We ran PBE on ordered Sc₀.₅In₀.₂₅Al₀.₂₅N (Pmmm) and found that its d_max from N to its first coordination shell is 2.366 Å.

We ran r2SCAN on VTaN₂ (Amm2) and found that its d_max from N to its first coordination shell is 2.205 Å.

We ran PBE on GaAlNSb (Pc) (uniaxially strained by +0.5% along [001]) and found that its d_max from N to its first coordination shell is 2.175 Å and its average strain perpendicular to the loading direction is -0.095 %.

When Hf6ZrTaN8 (Fmm2) (+3% biaxial strain in the (100) plane) is calculated with PBEsol, the d_max from N to its first coordination shell is 2.344 Å and the ε⊥ (normal to the (100) plane) is -1.505 %.

When NbTaZrN₃ (Imm2) (-1.2% (001) biaxial strain) is calculated with r2SCAN, the d_max from N to its first coordination shell is 2.414 Å and the ε⊥ (normal to the (001) plane) is 1.250 %.

When ordered Sn₀.₅Ge₁.₅SiN₄ (Pm) (uniaxially strained by +1.6% along [010]) is calculated with PBEsol, the d_max from N to its first coordination shell is 2.009 Å and the average strain perpendicular to the loading direction is -0.321 %.

We ran PBE on In2Ga2AlN5 (C2221) (+1% uniaxial strain along [010]) and found that its d_max from N to its first coordination shell is 2.164 Å and its average strain perpendicular to the loading direction is -0.377 %.

We ran PBE on ordered Hf₀.₇₅Zr₀.₂₅N (Cmmm) and found that its d_max from N to its first coordination shell is 2.311 Å.